First-principles data

[rev-vdW-DF2] bilayer of boron phosphide on MoSSe (S-Mo-Se from the bottom) midway between AbA Ba and AbA Cb stacking, stacking order: bottom → top, anions: uppercase, in-plane lattices: strained to match (remark: not checked against measurements): electrostatic potential step Δφ across the slab (vacuum above minus below) = 899.5 mV
[optB86b-vdW] SnSSe on HfSe2 with the S plane at the interface (S-Sn-Se upward), AbC BcA stacking, stacking order: bottom → top, anions: uppercase, in-plane lattices: strained to match (remark: not checked against measurements): electrostatic potential step Δφ across the slab (vacuum above minus below) = 193.6 mV, interlayer shear mode of rigid layers = 12.2 cm^-1, interlayer breathing frequency ωLB in the rigid-layer model = 28.3 cm^-1